DFT results

orthorhombic WRu6Al5 (Cmmm), (021) surface, terminated by a half-occupied layer of Al, with Ru, Al, Ru, Al, Ru and W beneath / r2SCAN / vertical relaxation of surface aluminum (negative towards the centre of the slab) -0.17 angstrom
monoclinic Zn2Sn2SbAs3 (C2), (100) surface, terminated by a half-occupied layer of As, with ZnSn beneath / r²SCAN+rVV10 / vertical relaxation of surface arsenic (negative towards the centre of the slab) 0.07 angstrom
rhombohedral Sc4PdAgZn2 (R-3m), (11-20) surface, Sc4PdAgZn2-terminated, with Sc4PdAgZn2 beneath / r2SCAN / vertical relaxation of surface scandium (negative towards the centre of the slab) 0.03 angstrom / vertical relaxation of surface zinc (negative towards the centre of the slab) -0.03 angstrom / vertical relaxation of surface silver (negative towards the centre of the slab) -0.14 angstrom / vertical relaxation of surface palladium (negative towards the centre of the slab) -0.38 angstrom
tetragonal LaPdAsO (P4/nmm), (102) surface, PdO-terminated, with As beneath / r2SCAN / vertical relaxation of surface oxygen (negative towards the centre of the slab) -0.19 angstrom / vertical relaxation of surface palladium (negative towards the centre of the slab) -0.29 angstrom
monoclinic KVP2S7 (C2), (001) surface, terminated by a half-occupied layer of K, with S beneath / r2SCAN / vertical relaxation of surface potassium (negative towards the centre of the slab) -0.72 angstrom
Cs2CrCl4 (I4/mmm), (101) surface, ending in half a plane of Cl over Cs / r²SCAN+rVV10 / vertical relaxation of surface chlorine (negative towards the centre of the slab) -0.14 angstrom
rhombohedral Ba3CaRuO6 (R-3c), (01-12) surface, terminated by a half-occupied layer of BaCa, with O beneath / r2SCAN / vertical relaxation of surface barium (negative towards the centre of the slab) -0.14 angstrom / vertical relaxation of surface calcium (negative towards the centre of the slab) -0.03 angstrom
olivine-type Mg2SnSe4, (010) surface, terminated by a half-occupied layer of MgSe2, with MgSnSe2 beneath / r²SCAN+rVV10 / vertical relaxation of surface magnesium (negative towards the centre of the slab) -0.34 angstrom
bismuthinite (bismuth sulfide) (Pnma), (100) surface, S-terminated, with Bi beneath / r²SCAN+rVV10 / vertical relaxation of surface sulfur (negative towards the centre of the slab) 0.10 angstrom
tetragonal SrRh2P2 (I4/mmm), (101) surface, P-terminated, with Rh beneath / r2SCAN / vertical relaxation of surface phosphorus (negative towards the centre of the slab) 0.02 angstrom
rhombohedral Sr2Rh3Ir (R-3m), (01-12) surface, terminated by a half-occupied layer of RhIr, with Sr beneath / r2SCAN / vertical relaxation of surface rhodium (negative towards the centre of the slab) -0.23 angstrom / vertical relaxation of surface iridium (negative towards the centre of the slab) -0.40 angstrom
monoclinic La3BiAsO (P2_1/m), (10-1) surface, Bi-terminated, with 2 La beneath / r²SCAN+rVV10 / vertical relaxation of surface bismuth (negative towards the centre of the slab) -0.12 angstrom
monoclinic Cs6GaSb3 (P2_1/m), (100) surface, Cs-terminated, with Cs and Cs beneath / r²SCAN+rVV10 / vertical relaxation of surface cesium (negative towards the centre of the slab) -0.23 angstrom
OsBr4 (Pbca), (011) surface, ending in Br over Br, OsBr3 and OsBr3 / r²SCAN+rVV10 / vertical relaxation of surface bromine (negative towards the centre of the slab) 0.04 angstrom
monoclinic Nd2Ta2O7Cl2 (C2/m), (40-1) surface, Cl-terminated, with O beneath / r2SCAN / vertical relaxation of surface chlorine (negative towards the centre of the slab) 0.22 angstrom
SrGaAlTe4 (P4/nbm), (210) surface, ending in Te over Te, Te, SrGaAl and Te / r²SCAN+rVV10 / vertical relaxation of surface tellurium (negative towards the centre of the slab) 0.10 angstrom
orthorhombic Nb3B3C (Cmcm), (001) surface, Nb3B3C-terminated, with Nb3B3C beneath / r2SCAN / vertical relaxation of surface niobium (negative towards the centre of the slab) -0.09 angstrom / vertical relaxation of surface boron (negative towards the centre of the slab) -0.07 angstrom / vertical relaxation of surface carbon (negative towards the centre of the slab) -0.04 angstrom
tetragonal Nb4N5 (I4/m), (001) surface, Nb4N5-terminated, with Nb4N5 beneath / r2SCAN / vertical relaxation of surface niobium (negative towards the centre of the slab) -0.13 angstrom
Ba5In2Al2IrO13Cl (P63/mmc), (10-10) surface, ending in Ba4Al2O3Cl over 2 O / r2SCAN / vertical relaxation of surface aluminum (negative towards the centre of the slab) -0.46 angstrom / vertical relaxation of surface chlorine (negative towards the centre of the slab) 0.58 angstrom
orthorhombic ScAlGe (Cmcm), (001) surface, terminated by a half-occupied layer of Al, with ScGe beneath / r2SCAN / vertical relaxation of surface aluminum (negative towards the centre of the slab) -0.13 angstrom
tetragonal BiZr2O2 (I4/mmm), (103) surface, O-terminated, with Zr beneath / r2SCAN / vertical relaxation of surface oxygen (negative towards the centre of the slab) -0.13 angstrom
trigonal MgInGaF6 (P312), (2-1-14) surface, MgInGaF6-terminated, with MgInGaF6 beneath / r2SCAN / vertical relaxation of surface indium (negative towards the centre of the slab) -0.31 angstrom / vertical relaxation of surface gallium (negative towards the centre of the slab) -0.43 angstrom / vertical relaxation of surface magnesium (negative towards the centre of the slab) -0.57 angstrom
hexagonal BaGe3 (P6_3/mmc), (10-10) surface, Ba-terminated, with Ge beneath / r2SCAN / vertical relaxation of surface barium (negative towards the centre of the slab) -0.17 angstrom
hexagonal La3AuSiS7 (P6_3), (11-20) surface, La-terminated, with S, La and 2 S beneath / r2SCAN / vertical relaxation of surface lanthanum (negative towards the centre of the slab) -0.30 angstrom